Calculated properties

alpha-alumina, Ga–C defect pair (Ga_Al–C_O), charge 0, spin 1, about C1 symmetry, nucleus: O with 4 Al at 1.86 to 1.99 Å, 2.73 Å from the atom with the most spin, mean of 2 alike by HSE => ¹⁷O principal hyperfine coupling constant (smallest in magnitude) -8.60 MHz, intermediate-magnitude principal value of the ¹⁷O hyperfine tensor -8.72 MHz, largest-magnitude principal value of the ¹⁷O hyperfine tensor -18.8 MHz, core contribution to the ¹⁷O Fermi contact term 2.42 MHz
β-gallium oxide, Ga–N defect pair (Ga_i–N_O), charge +1, spin 1/2, on the O site with 3 Ga at a mean 1.87 Å, about Cs symmetry, nucleus: O with 4 Ga at 1.89 to 2.18 Å, 3.06 Å from the atom with the most spin by HSE (remark: this charge is never the stable one) => ¹⁷O principal hyperfine coupling constant (smallest in magnitude) -59.3 MHz, intermediate-magnitude principal value of the ¹⁷O hyperfine tensor -59.3 MHz, largest-magnitude principal value of the ¹⁷O hyperfine tensor -85.8 MHz, core contribution to the ¹⁷O Fermi contact term 6.20 MHz
monoclinic HfO2 (P21/c), Zr on Hf's site next to interstitial N, charge +2, spin 1/2, about C1 symmetry, nucleus: O with 1 N at 1.36 Å and 3 Hf at 2.24 to 2.43 Å, 1.36 Å from the atom with the most spin by HSE => ¹⁷O principal hyperfine coupling constant (smallest in magnitude) 6.39 MHz, intermediate-magnitude principal value of the ¹⁷O hyperfine tensor 8.86 MHz, largest-magnitude principal value of the ¹⁷O hyperfine tensor -58.4 MHz, core contribution to the ¹⁷O Fermi contact term 15.7 MHz